Calculated properties

cubic double perovskite InBiCs2Br6 | DFT-HSE06 | computed smallest valence-to-conduction band separation at the same k-point: 0.72 eV